Simulation summary

- Li1 Nd2 O6 Os1 (space group P2₁/c, #14): HSE06 hybrid DFT (remark: 4f levels left out) calculated smallest direct gap 2.43 eV
- As2 Co1 Fe1 Ga2 O6 Sr4 (space group P4̄m2, #115): r2SCAN meta-GGA calculated smallest direct gap 0.21 eV
- LiMnP (space group P4/nmm): HSE06 hybrid DFT calculated smallest direct gap 2.00 eV, density 3.02 g/cm^3 [expt.: density 3.05 g/cm³ (LiMnP type, measured density)]
- As1 O4 W1 (space group C2/m, #12): r2SCAN+rVV10 calculated smallest direct gap 0.93 eV
- O7 Sc2 Tc2 (space group Fd3̄m, #227): HSE06 hybrid DFT calculated smallest direct gap 2.66 eV, calculated Eg^SOC 2.65 eV
- CsMn4AsS3 (space group P42/m): HSE06 hybrid DFT calculated smallest direct gap 2.53 eV, density 3.92 g/cm^3, energy above the lowest-energy combination of other phases 45 meV/atom
- LiSrCuO2 (space group P-1): r2SCAN meta-GGA calculated smallest direct gap 1.99 eV
- CuAuS (space group Cmcm): HSE06 hybrid DFT calculated smallest direct gap 1.22 eV